Computed values

Compound & Space group & System & Method & Remark & Result \\
\hline
cubic MgScPtCu & F-43m & - & PBEsol & - & formation energy from the elements -0.66 eV per atom \\
tetragonal HfNbCu & P4/nmm & - & r2SCAN & without LO-TO splitting & top zone-centre optical mode 226 cm-1 \\
tetragonal LaMnCoP2 & I-4m2 & - & r2SCAN & - & density of states within about 0.2 eV of the Fermi energy 0.693 states/eV per atom; G_VRH 78.65 GPa; Young's modulus (Voigt–Reuss–Hill average) 196.0 GPa; elastic constant C11 288.0 GPa; elastic constant C12 74.79 GPa; elastic constant C13 89.76 GPa \\
trigonal KLuSe2 & P-3m1 & - & r2SCAN & - & volume per atom 28.2 Å³/atom \\
tetragonal Lu3GaAlN5 & I4mm & - & HSE06 & - & calculated direct band gap 1.197 eV; directional harmonic mean hole mass ⟨1/m_h*⟩⁻¹ 0.327 m₀ \\
monoclinic Zn2HgO3 & C2/m & - & PBEsol & - & volume per atom 11.9 Å³/atom \\
hexagonal LaZrNi4Ga2 & P-6m2 & - & r2SCAN+rVV10 & - & volume per atom 16.0 Å³/atom \\
CuRuCo4Ni4 & P2/m & - & r2SCAN & - & average distance d_avg from Ru to the 12 nearest atoms 2.533 Å; average distance d_avg from Cu to the 12 nearest atoms 2.529 Å \\
rhombohedral HfV2C2 & R-3m & - & PBEsol & - & density of states within about 0.2 eV of the Fermi energy 0.428 states/eV per atom; G_VRH 117.6 GPa; Young's modulus (Voigt–Reuss–Hill average) 300.4 GPa; elastic constant C11 425.0 GPa; elastic constant C12 112.3 GPa; elastic constant C13 131.2 GPa \\
NbB3 & R-3m & on the lattice of MoB3 & r2SCAN+SOC & - & density of states within about 0.2 eV of the Fermi energy 0.374 states/eV per atom \\
PtNiGeSi & Pmm2 & at 5 GPa & r2SCAN & - & volume per atom 13.5 Å³/atom \\
Co2HfSi2 & I4/mmm & - & HSE06 & - & density of states within about 0.2 eV of the Fermi energy 0.284 states/eV per atom \\